[DFT (LDA)] wurtzite GaN containing 25 at.% ytterbium relative to total cations, unstressed, disorder represented by a single Ga36Yb12N48 quasirandom cell (remark: the same calculation in HSE06 missed its lab check; 4f levels left out): calculated band gap (counting any defect levels) = 2.15 eV
[DFT (PBEsol)] Pbcn-phase HfO2 with Pb substituting 9.38% of the cations, compensated by O vacancies at 4.69% of O sites, unstressed, disorder represented by a single Hf29Pb3O61 quasirandom cell (remark: not checked against measurements): calculated band gap (counting any defect levels) = 3.21 eV
[HSE06 on r2SCAN+rVV10 geometries] wurtzite AlN containing 8.33 at.% neodymium relative to total cations, unstressed, disorder represented by a single Al44Nd4N48 quasirandom cell (remark: this method missed its lab check; 4f levels left out): calculated band gap (counting any defect levels) = 4.58 eV
[DFT (PBEsol)] wurtzite Al0.67Sc0.33N containing 8.33 at.% boron relative to total cations, (0001)-oriented film at -2% biaxial strain, single Al28Sc16B4N48 special quasirandom structure (remark: the same calculation in HSE06 missed its lab check): calculated band gap (counting any defect levels) = 2.51 eV
[HSE06 on r2SCAN+rVV10 geometries] calcium-doped Hf0.5Zr0.5O2 in the polar Pca2_1 phase, Ca on 3.12% of cation sites with compensating V_O on 1.56% of O sites, (001) film, +2% biaxial strain, Zr16Hf15CaO63 SQS cell, homogeneous polarization switching via the tetragonal phase (remark: the tetragonal structure is no minimum here, so the path may pass by others): calculated band gap (at the transition state) = 5.39 eV
[HSE06 on r2SCAN+rVV10 geometries] titanium-doped tetragonal-phase Hf0.5Zr0.5O2 (P42/nmc), doping level 6.25% of cation sites, in-plane lattice fixed to the polar phase's (111) plane at +2% biaxial strain, most stable orientation of this phase, one Hf15Zr15Ti2O64 special quasirandom structure (remark: not checked against measurements; the tetragonal cell is distorted, and is tetragonal only on average): calculated band gap (counting any defect levels) = 5.10 eV
[DFT (PBEsol)] rock salt Al0.75Sc0.25N with Zn on 8.33% of the cation sites and O on 8.33% of the anion sites, stress-free, one quasi-random Al32Sc12Zn4N44O4 cell (remark: the same calculation in HSE06 missed its lab check): calculated band gap (counting any defect levels) = 1.82 eV
[HSE06 on r2SCAN+rVV10 geometries] wurtzite GaN containing 16.7 at.% erbium relative to total cations, zero stress, single Ga40Er8N48 SQS, homogeneous polarization switching via the nonpolar h-BN-like phase (remark: 4f levels left out): calculated band gap (at the transition state) = 2.35 eV
[HSE06 on r2SCAN+rVV10 geometries] strontium-doped HfO2 in the polar Pca2_1 phase, Sr on 3.12% of cation sites with compensating V_O on 1.56% of O sites, (111) film, -3% biaxial strain, Hf31SrO63 SQS cell, homogeneous polarization switching via the tetragonal phase (remark: the tetragonal structure is no minimum here, so the path may pass by others): calculated band gap (at the transition state) = 5.13 eV
[HSE06 on r2SCAN+rVV10 geometries] stack of α-In2Se3-type In2S3 (fourfold side down), α-In2Se3-type In2S3 (fourfold side down) and α-In2Se3-type In2S3 (fourfold side up) (bottom to top) in AbBcA BcCaB CbAaC stacking, stacking listed bottom to top, anions in uppercase (remark: not checked against measurements): calculated band gap = 0.34 eV
[r2SCAN+rVV10] layered hexagonal AlN alloyed with B (8.33% of the cation sublattice), flat layers imposed, film constrained in plane to the (0001) net of the wurtzite phase, equibiaxial strain -3%, alloy modeled by one Al44B4N48 SQS (remark: the same calculation in HSE06 missed its lab check): calculated band gap (counting any defect levels) = 4.34 eV
[HSE06 on r2SCAN+rVV10 geometries] lanthanum-doped Hf0.5Zr0.5O2 in the polar Pca2_1 phase, La on 12.5% of cation sites with compensating V_O on 3.12% of O sites, (111)-oriented film at 0% biaxial strain, single Hf14Zr14La4O62 special quasirandom structure (remark: not checked against measurements): calculated band gap (counting any defect levels) = 5.35 eV
[r2SCAN+rVV10] monolayer WS2 on a polar monolayer of α-In2Se3-type Al2Se3, 2×2 on √3×√3 cells, rotated by 30°, the polar layer strained to fit, the polar layer's dipole towards WS2, which lies on its fourfold side (remark: not checked against measurements): calculated band gap = 0.73 eV
[HSE06 on r2SCAN+rVV10 geometries] monolayer H-MoSTe (S-Mo-Te from bottom to top) on monolayer MoSe2 with AbA CaC stacking, bottom-up stacking notation, uppercase anions, strained into a commensurate 1×1 cell (remark: not checked against measurements): calculated band gap = 0.84 eV
[HSE06 on r2SCAN+rVV10 geometries] wurtzite Al0.67Sc0.33N containing 8.33 at.% yttrium relative to total cations, (0001)-oriented film at -1% biaxial strain, single Al28Sc16Y4N48 special quasirandom structure (remark: this method missed its lab check): calculated band gap (counting any defect levels) = 4.37 eV
[DFT (r2SCAN)] rock salt Al0.67Sc0.33N with P on 8.33% of the anion sites, unstressed, disorder represented by a single Al32Sc16P4N44 quasirandom cell (remark: the same calculation in HSE06 missed its lab check): calculated band gap (counting any defect levels) = 0.79 eV